compound  symmetry  system  functional  remark  isotropic ²⁷Al HFCC [MHz]  ²⁷Al dipolar hyperfine coupling b (A_∥ = a_iso + 2b) [MHz]
α-Al2O3  R-3c  Cl replacing O complexed with a missing O atom (Cl_O–v_O), charge 0, spin 1/2, about C1 symmetry, nucleus: Al with 5 O at 1.82 to 2.06 Å, 2.56 Å from the atom with the most spin  PBEsol on HSE06 geometries  the isotropic part lacks core polarization  448  19.9
wurtzite AlN  P63mc  C on N's site, charge +1, spin 1, about C1 symmetry, nucleus: Al with 3 N at 1.85 Å and 1 C at 2.15 Å, 2.15 Å from the atom with the most spin  DD-PBE0 on HSE06 geometries  the isotropic part lacks core polarization  -12.0  7.61
anatase TiO2  I41/amd  Al on Ti's site, charge +1, spin 1, about Cs symmetry, nucleus: Al with 6 O at 1.87 to 2.06 Å, part of the defect, 1.98 Å from the atom with the most spin  DD-PBE0 on HSE06 geometries  a lower, rearranged state exists; the isotropic part lacks core polarization  -15.1  -0.50